Calculated properties

At the r²SCAN+rVV10 level, iPrOH adsorbed on bare Rh(111) (adsorbed as the whole molecule, 1.01 per square nanometre) shows a deformation energy of the surface of 0.03 eV, a deformation energy of the adsorbate of 0.04 eV, an interaction energy of the deformed adsorbate and surface of -1.09 eV and a nonlocal dispersion term of the adsorption energy of -0.39 eV. According to HISS, incorporated water (one molecule, as H2O or two hydroxyls) in amorphous In-Ga-Zn-O with [In]:[Ga]:[Zn] = 4:1:1 (at a site beside a void where it rests at charge 0 as two hydroxyls, with O bonded to Ga at 2.04 Å, In at 2.34 Å, In at 2.38 Å, and O bonded to In at 2.21 Å, In at 2.24 Å, In at 2.28 Å, Fermi level at the conduction band minimum, against water vapour) (remark: a learned potential made the glass; not checked against measurements, and a related check on crystals missed; without dispersion; one site in one model) has a formation energy (charge 0) of -0.84 eV. At the r²SCAN+rVV10 level, a shorted capacitor of polar (Pca21) ZrO2 (001) between Ta-ended TaN(111) electrodes (8 cation planes thick, rock-salt TaN strained to fit the film, abrupt single-domain model, polarization counted from cubic fluorite, planes counted from the interface that the polarization points away from) (remark: not checked against measurements; an electrode reconstructed) shows a density of states at the Fermi level in cation plane 7 of 0.0072 per eV per cation and a density of states at the Fermi level in cation plane 8 of 0.17 per eV per cation. At the BEEF-vdW on rev-vdW-DF2 geometries level, an ordered monolayer of the phosphonic acid C11H26NO3P (R-PO(OH)2 → RPO3H* + H*, R = 11-aminoundecyl, H* on a surface anion) on adsorbate-free Cu2O(111) (packing density 4.84 molecules/nm², 3 per supercell) (remark: not checked against measurements; a non-stoichiometric surface may be more stable; not every molecule is bonded to the surface; protons moved, so the layer isn't quite the equation's product; includes a rearrangement of the surface) shows a reaction energy per molecule (from the uncoated surface and the gas, negative if favourable) of -2.18 eV. At the r²SCAN+rVV10 level, the reaction Ga(acac)* + F* + Hacac(g) → Ga(acac)2* + HF(g) at a top Ga atom (originally bonded to 5 F) on amorphous GaF3 (1.39 nm² cell) (remark: not checked against measurements; a state may be metastable; one site of one small amorphous model) shows a reaction energy of the ligand's uptake of -0.31 eV. According to HSE06 ΔSCF on r²SCAN+rVV10 geometries, a C atom (bonded to 4 C) of intact adsorbed tBuCOOH on OH-terminated amorphous HfO2 (6.7 OH nm⁻²) (adsorbate coverage of 0.84 per nm²) (remark: its lab check passed, but had no case like this; one small patch, and a learned potential made the glass; at best metastable, as a reacted form is lower) has a core-level C 1s binding energy (from the vacuum level of the adsorbate-free surface, calibrated to one measured line) of 290.66 eV. According to DD-r²SCAN, substitutional O on the C site paired with substitutional N on the C site in 4H-carborundum (most stable geometry for each charge state) (remark: not checked against measurements) has a lowest principal value of the elastic dipole (positive if it expands the crystal) (charge -1, Fermi level at the valence band top) of -3.2 eV, a middle principal value of the elastic dipole (positive if it expands the crystal) (charge -1, Fermi level at the valence band top) of 7.1 eV and a highest principal value of the elastic dipole (positive if it expands the crystal) (charge -1, Fermi level at the valence band top) of 17.9 eV. At the ωB97M-V//ωB97X-D3(BJ) level, the dissociation of rearranged SnOI⁺ into SnO⁺ and I in the gas phase (remark: not checked against measurements) shows a dissociation energy at 0 K of 2.61 eV.